First-principles data

| formula | space group | method | remark | result | observed |
|---|---|---|---|---|---|
| HfV6Ge6 | P6/mmm | PET-MAD-S 1.6 (machine-learned potential) | - | C44 108.0 GPa; Poisson's ratio (Hill) 0.213; polycrystalline P-wave velocity 6.138 km s⁻¹; transverse elastic wave velocity in the polycrystal 3.707 km s⁻¹; elastic-constant Debye temperature T_D 494.9 K | - |
| YScPd4Sn2 | R-3m | PET-OMAD-S (machine-learned potential) | - | C44 31.75 GPa; Poisson's ratio (Hill) 0.368; polycrystalline P-wave velocity 4.175 km s⁻¹; transverse elastic wave velocity in the polycrystal 1.911 km s⁻¹; elastic-constant Debye temperature T_D 244.8 K | - |
| Nb2C | P-3m1 | PET-OMat-S (machine-learned potential) | - | C44 61.97 GPa; Poisson's ratio (Hill) 0.326; polycrystalline P-wave velocity 6.489 km s⁻¹; transverse elastic wave velocity in the polycrystal 3.298 km s⁻¹; elastic-constant Debye temperature T_D 453.3 K | Nb2C (phase not stated): Debye temperature = 411 K |
| Pt4Cu | I4/m | EAM (force field) | - | C44 97.83 GPa; Poisson's ratio (Hill) 0.376; polycrystalline P-wave velocity 4.327 km s⁻¹; transverse elastic wave velocity in the polycrystal 1.929 km s⁻¹; elastic-constant Debye temperature T_D 267.9 K | - |
| SrSiO3 | R-3m | SevenNet-l3i5+D3(BJ) (machine-learned potential) | - | C44 64.91 GPa; max. Γ phonon freq. (computed cell) 878.0 cm^-1; Poisson's ratio (Hill) 0.212; polycrystalline P-wave velocity 7.005 km s⁻¹; transverse elastic wave velocity in the polycrystal 4.235 km s⁻¹; elastic-constant Debye temperature T_D 634.1 K | - |
| Ba2CuZn7 | P-4m2 | PET-MAD-S 1.6 (machine-learned potential) | doubtful: it relaxed to a cell whose proportions differ from the given one's by over 8% | C44 24.30 GPa; Poisson's ratio (Hill) 0.319 | - |
| YHf4Ru5 | P4/mmm | PET-OMAD-S (machine-learned potential) | - | C44 65.03 GPa; Poisson's ratio (Hill) 0.289; polycrystalline P-wave velocity 4.740 km s⁻¹; transverse elastic wave velocity in the polycrystal 2.580 km s⁻¹; elastic-constant Debye temperature T_D 333.8 K | - |
| Na2ZnSiSe4 | I-4 | PBEsol | - | C44 16.94 GPa | - |